First-principles data

[r²SCAN] amorphous Mg70Cu21Au9 (remark: a learned potential made the glass): Kubo-Greenwood dc resistivity at T = 300 K = 60.1 micro-ohm cm
[r²SCAN] amorphous Zr66Pd21N13 (remark: a learned potential made the glass): Kubo-Greenwood dc resistivity at T = 300 K = 191 micro-ohm cm
[r²SCAN] amorphous Zr50N35Ta10B5 (remark: a learned potential made the glass; some cells are partly ordered): Kubo-Greenwood dc resistivity at T = 300 K = 288 micro-ohm cm
[r²SCAN] amorphous Ni63W20B17 (remark: a learned potential made the glass): Kubo-Greenwood dc resistivity at T = 300 K = 141 micro-ohm cm
[r²SCAN] amorphous Zr54Ni21Cu17Si8 (remark: a learned potential made the glass): Kubo-Greenwood dc resistivity at T = 300 K = 185 micro-ohm cm
[r²SCAN] amorphous Nb70Si30 (remark: a learned potential made the glass): Kubo-Greenwood dc resistivity at T = 300 K = 172 micro-ohm cm
[r²SCAN] amorphous Zr52.5Cu17.9Ni14.6Al10Ti5 (remark: a learned potential made the glass): Kubo-Greenwood dc resistivity at T = 300 K = 174 micro-ohm cm
[r²SCAN] amorphous W75Zr25 (remark: a learned potential made the glass; some cells are partly ordered): Kubo-Greenwood dc resistivity at T = 300 K = 144 micro-ohm cm
[r²SCAN] amorphous W50Zr50 (remark: a learned potential made the glass): Kubo-Greenwood dc resistivity at T = 300 K = 151 micro-ohm cm
[r²SCAN] amorphous Ta62B26N6Nb6 (remark: a learned potential made the glass): Kubo-Greenwood dc resistivity at T = 300 K = 195 micro-ohm cm
[r²SCAN] amorphous Ni54Ti27Zr19 (remark: a learned potential made the glass): Kubo-Greenwood dc resistivity at T = 300 K = 187 micro-ohm cm
[r²SCAN] amorphous Ta69Ti21Zr10 (remark: a learned potential made the glass; some cells are partly ordered): Kubo-Greenwood dc resistivity at T = 300 K = 146 micro-ohm cm